Computed values

MS2 run on Pt2SSe2Te [#156] finished: density of electronic states g(E) within roughly 0.2 eV on either side of the Fermi level = 0.223 states/eV per atom
MACE-MPA-0 (machine-learned potential) run on B2CsNa4O6Rb [#25] finished: transverse sound velocity v_t of the polycrystalline aggregate = 2.398 km s⁻¹, θ_D from the mean sound velocity = 325.4 K
DFT-PBEsol run on Co3Cu2AgSn2 [Pmm2] finished: ρ = 9.813 g cm⁻³, avg. NN distance r_NN = 2.556 angstrom, unit cell dimension a = 4.318 angstrom, lattice parameter b = 5.600 angstrom, unit-cell parameter c = 4.543 angstrom, mean interatomic distance between copper and its 12 nearest neighbouring atoms = 2.679 angstrom
DFT-PBE run on CdSeTeZn [#160], neutral Cd antisite on the Zn site (CdZn), 28-atom cell finished: calculated widest DOS gap near the Fermi level E_F = 0.568 eV, calculated energy separation between the highest filled and lowest empty states = 0.568 eV
PBEsol+D3 run on AsGaInSb [#160], (11-20) facet, 6.6 Å film finished: ionization energy = 4.74 eV
DFT (LDA) run on Ru2CoNiAl4 [Cmmm], Ir substituting for Ru, 25% Ir finished: density of electronic states g(E) within roughly 0.4 eV on either side of the Fermi level = 0.437 states/eV per atom
DFT-PBEsol run on AlN, (110) film, about 11 Å thick, with Ga for the outermost Al finished: avg. NN distance r_NN = 1.871 angstrom, thickness between the outermost atoms = 9.375 angstrom, minimum distance d_min from a substitution site to any atom in the rest of the slab = 1.830 angstrom
MACE-MPA-0 (machine-learned potential) run on Co3Ni intermetallic [#123] finished: lowest optical-branch frequency at the BZ center (negative for an imaginary mode) = 146.4 cm-1
DFT (LDA) run on TaW2HfSe8 (tantalum tungsten hafnium selenide) [#187], Se-site P (PSe) (site 2 of 4), 12.5% P finished: density of electronic states g(E) within roughly 0.4 eV on either side of the Fermi level = 0.379 states/eV per atom
DFT-PBEsol run on InAlSb2 (indium aluminum antimonide) [#115], Al-site Ga (GaAl), under -2.25% of biaxial strain in the (001) plane, 1 in 8 finished: calculated widest DOS gap near the Fermi level E_F = 0.428 eV, calculated energy separation between the highest filled and lowest empty states = 0.428 eV
PET-OMAD-S (machine-learned potential) run on AuInSn [P3m1], (11-20) surface, 3.7 Å film finished: surface energy = 0.66 J/m²
DFT-PBE run on w-boron nitride [#186], (10-10) facet, 15.5 Å film finished: electron affinity = 2.59 eV; vs measured: BN (cubic, F-43m): electron affinity = -0.3 eV
AM05 run on AlPb2TaO6 (aluminum lead tantalum oxide) [#25], O-site F (FO) (site 4 of 5), 8.33% F (remark: doubtful) finished: total magnetization of the cell = 0.125 μB, largest local magnetic moment (spin contribution) = 0.049 μB
MACE-MPA-0 (machine-learned potential) run on WIrO4 [Cmmm] (remark: doubtful: it relaxed to a cell whose proportions differ from the given one's by over 8%) finished: lowest optical-branch frequency at the BZ center (negative for an imaginary mode) = 119.0 cm-1
PET-OMat-S (machine-learned potential) run on Na4PdPtAs4 (sodium palladium platinum arsenide) [#12] finished: enthalpy of formation = -0.42 eV/atom
revPBE run on Ni2Cu3 intermetallic [#71], (001) facet, 12.4 Å film (remark: doubtful) finished: density of electronic states g(E) within roughly 0.2 eV on either side of the Fermi level = 0.862 states/eV per atom
PET-OMat-S+D3(BJ) (machine-learned potential) run on zinc-blende indium(III) nitride, neutral N vacancy (VN), 32-atom cell, N-rich finished: formation enthalpy = 1.15 eV
HSE06@PBE run on Pb7S6Se [C2/m], (100) surface, 8.6 Å film finished: ionization energy = 4.98 eV
DFT (LDA) run on AsGa6P2Sb3 [#6], neutral Ga vacancy (VGa) (site 1 of 6), 24-atom cell, from the pure elements (remark: doubtful: it includes the strain energy of another functional's geometry) finished: formation enthalpy = 1.99 eV
GFN1-xTB (tight binding) run on CuAgI2 [P-4m2] finished: polycrystalline shear modulus in the Voigt-Reuss-Hill approximation = 12.45 GPa, aggregate Young's modulus Y (VRH) = 34.33 GPa, highest Gamma-point phonon wavenumber of the calculated cell = 177.4 cm-1
PET-OMat-S (machine-learned potential) run on WTiO4 (tungsten titanium oxide) [#14], (001) facet, 4.9 Å film finished: surface energy = 1.38 J/m²
rev-vdW-DF2 run on WMo3Te8 [P-6m2], neutral Te vacancy (site 4 of 4), 36-atom cell, from the pure elements finished: formation enthalpy = 2.78 eV
HSE06@PBE run on BaSr2O3 (barium strontium oxide) [#164], (10-10) facet, 12.8 Å film finished: calculated band gap = 1.82 eV
r2SCAN+rVV10 run on Hf3ZrSe8 (hafnium zirconium selenide) [#164] finished: hole effective mass (harmonic mean over directions) = 0.398 m₀